First-principles data

Task: estimate the r²SCAN+rVV10 result for a surface F atom (bonded to 2 Hf; 3.1 Å below the adsorbate-free surface's top heavy atom) beside intact adsorbed AlCl3 on fluorinated monoclinic HfO2(-111) with a surface F density of 18.3 × 10¹⁴ cm⁻² (at a coverage of 0.76/nm²) (remark: the surface is metastable, as it has a lower form; a bond of the surface opens).
Answer: d_min(F–Hf) 2.06 Å and longest F-Hf bond distance 2.08 Å